DFT results

According to PBEsol, the Σ9 (114)[1-10] symmetric tilt grain boundary in diamond-cubic C (remark: from thin grains and few k-points, so it can be tenths of an eV off; a lower structure may exist; the cell has a built-in field) has a computed band gap of 4.08 eV.